1. Mg6ZnSe7 (space group R-3m): WC hole mass (harmonic mean over directions) 0.683 m_e
2. Na2Ta4O11 (space group R-3c): DFT-r2SCAN hole mass (harmonic mean over directions) 1.573 m_e